Computed values

| Formula | Symmetry | Case | Method | Result |
|---|---|---|---|---|
| ordered Sc0.375Ga0.375Al0.25N | Cmm2, #35 | Zn dopant on an Al site (site 2 of 2), 1/4 substitution | DFT (r2SCAN) | a 6.514 Å; b-axis length 6.523 Å; lattice constant c 9.281 Å; mean dopant-site bond length (CN = 4) 2.042 Å; ΔV/V (per-atom volumes) 0.865 % |
| Ge1 Si5 | P21/m, #11 | (010) surface, H-terminated 7.7 Å slab | DFT (LDA) | conduction band minimum below the vacuum level 3.67 eV |